Simulation summary

Ru(dmbd)(CO)3 adsorbed on Al-terminated RuAl(100) precovered with 14.9 Al per nm², 1.61 nm² cell, dmbd: 2,3-dimethylbutadiene by r2SCAN+rVV10//rev-vdW-DF2 (remark: the same calculation in rev-vdW-DF2 missed its lab check on clean surfaces; an adsorbed state may be short-lived; the layer is metastable) → binding energy to the surface (negative if bound) -1.12 eV, adsorption energy relative to that on the clean surface (positive = destabilized) 0.12 eV
Ir(111), with a quarter layer of O in fcc hollows (2×2), after adsorbing 15.7 Cl per nm², 1.02 nm² cell by r2SCAN+rVV10 (remark: a rebuilt layer, which a real surface needn't reach; from a provisional projection) → mean ICOHP of the intact back bonds to Ir, O before the modification (surface Ir bonded to 1 Cl of the added atoms) -1.49 eV, mean ICOHP of the intact back bonds to Ir, O after the modification (surface Ir bonded to 1 Cl of the added atoms) -1.59 eV
zinc oxide (ZnO), Y incorporated on the Zn sublattice, in its lowest form at each charge by DFT (r2SCAN) (remark: not checked against measurements) → ΔV_rel (q = +1, E_F = E_V) 11.7 Å3, ΔV_rel (q = +1, E_F = E_C) 13.3 Å3, slope of defect formation energy vs. (001) biaxial tensile strain, charge state +1, Fermi level at VBM -166 meV/%, first derivative of the defect formation energy with respect to tensile strain, [100] uniaxial stress, q = +1, Fermi level pinned at the top of the valence band -44 meV/%
gas-phase dissociative electron attachment e⁻ + Te(vinyl)2 → Te(vinyl)⁻ + C2H3 by CCSD(T)//ωB97X-D3(BJ) (remark: not checked against measurements) → minimum energy thermochemically required for the reaction at 0 K 0.65 eV
hcp Re (21-31) twin boundary by r2SCAN + Landauer transport (remark: this method missed its lab check) → RA product 1.52 fΩ m², ⟨R⟩, average electron reflection probability 63.3 %, areal Landauer conductance 0.4150 ×10¹⁵ S/m²
antipolar orthorhombic (Pbca) Hf0.5Zr0.5O2 doped with 6.25 cat.% Si, clamped to the polar phase's (111) plane at +1% biaxial strain, in its own lowest orientation, one quasi-random Hf15Zr15Si2O64 cell by r2SCAN+rVV10 (remark: not checked against measurements) → short lattice constant of the pseudocubic cell 5.040 angstrom, intermediate axis length of the pseudocubic unit cell 5.078 angstrom, longest pseudocubic lattice constant 5.238 angstrom
a-InGaZnO4 (cooling rate 270 K/ps), Zn atom (bonded to 3 O; 3.17 Å from the defect) at an O vacancy holding one H (charge +1; as H on metal; the missing O was bonded to 1 In, 1 Ga and 1 Zn; nearest metals Ga at 1.8 Å, Zn at 1.9 Å, In at 2.2 Å, Zn at 3.2 Å and Ga at 3.2 Å) by DFT (r2SCAN) (remark: not checked against measurements; a learned potential made the glass; without the cell's charged background, about 0.2 eV higher per unit of positive charge; with the core hole its sign may differ) → initial-state zinc 1s core-electron binding energy minus its mean value in the film without defects 0.39 eV, Zn 1s binding energy shift in the initial-state approximation, relative to the same atom without the defect 0.23 eV
gaseous chlorine trifluoride (ClF3), F atom (bonded to Cl; F-Cl 1.61 Å), isolated molecule by r2SCAN on r2SCAN+rVV10 geometries → initial-state Bader charge of F (no core hole) -0.37 e, atoms-in-molecules (AIM) charge on F with the core vacancy present and its charge counted 0.15 e
elementary step CH3CHCH2N(CH3)CH3* → CH3CHCH2* + N(CH3)2* on θ-CuAl2(001) with Al termination by harmonic transition-state theory on optB88-vdW//rev-vdW-DF2 (remark: the same calculation in rev-vdW-DF2 missed its lab check on barriers) → log10 of the rate constant of the forward reaction in s⁻¹ at 200 °C 4.4, log10 of the rate constant of the forward reaction in s⁻¹ at 300 °C 6.2, log10 of the rate constant of the forward reaction in s⁻¹ at 400 °C 7.5, log10(k_rev/s⁻¹) at 300 °C, per site at unit coverages 0.8
bare copper(111), tricarbonyl(trimethylenemethane)ruthenium adsorbed on a full inhibitor layer of ethanethiol (bound by EtSH → C2H5S* + ½ H2; 6.1 per nm²), less one molecule per cell,, 1.48 nm² cell by transition-state theory on optB88-vdW//r2SCAN+rVV10 (remark: not checked against measurements; with estimated vibrations) → common logarithm of k_des in s⁻¹ for the molecularly adsorbed species leaving intact at 150 °C 10.6, common logarithm of k_des in s⁻¹ for the molecularly adsorbed species leaving intact at 250 °C 11.9, common logarithm of k_des in s⁻¹ for the molecularly adsorbed species leaving intact at 350 °C 12.8
amorphous HfO2 with 6.7 OH per 100 Å² of surface, reaction O-H* + HfCp2Me2 → O-Hf(C5H5)Me2* + CpH (HfCp2Me2 = bis(cyclopentadienyl)dimethylhafnium) at a full inhibitor layer of (dimethylamino)trimethylsilane (bound by SiMe3(NMe2) + H* → SiC3H9* + C2H7N; 2.5 per nm²), less one molecule per cell,, 1.19 nm² cell by rev-vdW-DF2//r2SCAN+rVV10 (remark: not checked against measurements; from a constrained structure, not a true saddle; one patch of a glass that a learned potential made) → E_TS relative to the separated reactants 1.47 eV, activation barrier from the adsorbed state 2.34 eV, transition-state energy difference between the inhibited and uninhibited surfaces (inhibited − uninhibited, each at its best site) 1.24 eV
ruthenium–silver neutral-atom pair in isolation, lowest electronic state found, head-on collision, by centre-of-mass energy by scalar-relativistic CCSD(T) (remark: not checked against measurements; less sure, as one determinant describes the pair poorly) → r_min(E = 3000 eV) 0.4984 angstrom
gaseous RuBr(CO)2, name: bromodicarbonylruthenium by ωB97X-D3(BJ) → charge on the Ru atom from Hirshfeld population analysis (HPA) 0.38 e, charge on the Br atom from Hirshfeld population analysis (HPA) -0.30 e, algebraically smallest Hirshfeld charge of an individual carbon monoxide ligand -0.05 e, maximum Hirshfeld partial charge among the CO ligands -0.03 e, Hirshfeld spin on Ru 0.99, Hirshfeld spin on Br 0.01
aluminum (Al) in Fm-3m, No. 225, (111) cleavage with Ta replacing Al atoms at the fracture plane, 3.63 Ta per nm² or 1 per 4 primitive cells of the plane, neutral cell, cut between atomic planes 2.30 Å apart by DFT (r2SCAN) → cohesive stress at a rigid separation of 2.2 Å 2.97 GPa
amorphous SiO2 with 4.1 OH per 100 Å² of surface, reaction C2H5O* + H* → EtOH at a full inhibitor layer of ethanol (bound by EtOH + OH* → C2H5O* + H2O; 3.4 per nm²), 1.45 nm² cell by rev-vdW-DF2//r2SCAN+rVV10 (remark: r2SCAN+rVV10 missed its lab check on layers' densities and losses; a lower path may exist; one patch of a glass that a learned potential made; the products lie above the transition state; the slab has a lower form) → barrier height 1.51 eV
In-doped tetragonal (P42/nmc) ZrO2 with In on 6.25% of cation sites and compensating vacancies on 1.56% of O sites, stress-free, one quasi-random Zr30In2O63 cell by DFT-PBEsol (remark: the same calculation in r2SCAN+rVV10 missed its lab check) → mean strain-clamped static permittivity, electronic plus ionic 50.3, smallest principal component of the clamped static dielectric tensor 20.7, median principal value of the static relative permittivity tensor, constant strain 62.8, ε_max^S (static, largest principal value) 67.3
niobium tin carbide MAX phase in P63/mmc, No. 194, r2SCAN structure by DFT (r2SCAN) → ρ₀λ product along a (constant mean free path approximation) 9.79 ×10⁻¹⁶ Ω m², c-axis ρ₀λ figure of merit in the constant-mean-free-path approximation 18.1 ×10⁻¹⁶ Ω m², resistivity-mean free path product ρλ in the constant-λ approximation (from the orientationally averaged conductivity) 11.6 ×10⁻¹⁶ Ω m²
amorphous Ga-Zn oxide (Ga:Zn = 2:1), O atom (bonded to 3 Zn; 2.01 Å from the defect) at interstitial H (charge +1; as a hydroxyl; nearest metals Ga at 2.4 Å, Ga at 2.5 Å, Zn at 2.8 Å, Zn at 2.9 Å and Zn at 3.3 Å) by HSE06 on r2SCAN geometries (remark: such values missed their lab check; a learned potential made the glass; includes a lasting rearrangement of the glass; the sign means little, as η is near 1) → ¹⁷O quadrupole coupling constant (C_Q) 2.66 MHz
gaseous SiH(SH), name: hydrido(sulfanyl)silicon by ωB97X-D3(BJ) → harmonic vibrational frequency of mode 1 of 6 (ascending order) 542 cm^-1, harmonic vibrational frequency of mode 2 of 6 (ascending order) 640 cm^-1, harmonic vibrational frequency of mode 3 of 6 (ascending order) 655 cm^-1, harmonic vibrational frequency of mode 4 of 6 (ascending order) 936 cm^-1, harmonic vibrational frequency of mode 5 of 6 (ascending order) 2083 cm^-1, harmonic vibrational frequency of mode 6 of 6 (ascending order) 2735 cm^-1
product complex for the gas-phase silylation reaction WBr5 + SiH4 → W(SiH3)Br4 + HBr, doublet by ωB97M-V//ωB97X-D3(BJ) (remark: not checked against measurements; strong spin-orbit coupling is left out) → ΔH(298 K) relative to separated reactants 39.6 kJ/mol
Ni adatom on free-standing monolayer 2H-WS2 by rev-vdW-DF2 (remark: such values missed their lab check) → charge-state transition level (0/+1) referenced to the VBM -0.26 eV, charge-state transition level (0/+1) under the CBM 2.13 eV, vacuum-referenced (+1/0) charge transition level -6.19 eV
gaseous Co(CO)(NO)(PH3)⁺, doublet, cation of: carbonyl(nitrosyl)(phosphine)cobalt by ωB97X-D3(BJ) → charge on the Co atom from Hirshfeld population analysis (HPA) 0.26 e, sum of Hirshfeld atomic charges over the CO ligand 0.18 e, Hirshfeld charge on the nitrosyl ligand 0.18 e, Hirshfeld partial charge on the phosphine ligand 0.38 e, Hirshfeld spin on Co 1.78, spin population (Hirshfeld) of coordinated CO 0.00
monolayer GaSe on a polar monolayer of α-In2Se3-type Ga2Se3, 1×1 on 1×1 cells, the polar layer strained to fit, the polar layer's dipole away from GaSe, which lies on its sixfold side by optB86b-vdW (remark: not checked against measurements) → vacuum-aligned VBM (upper-side vacuum) -5.799 eV, CBM energy referenced to the top-surface vacuum level -4.939 eV
β-Si3N4(0001) with 6.0 OH and 6.0 NH per nm², carrying the product of Ru(dmbd)(CO)3 → Ru(dmbd)(CO)2* + CO, reaction Ru(dmbd)(CO)2* + H2 → Ru(dmbd)(CO)2(H2) (which leaves the surface), 1.50 nm² cell by optB88-vdW//r2SCAN+rVV10 (remark: not checked against measurements; the slab has a lower form) → reaction energy from the separated reactants to the adsorbed products -0.11 eV, E(separated products) − E(separated reactants) 0.55 eV, E_des of the gaseous product 0.66 eV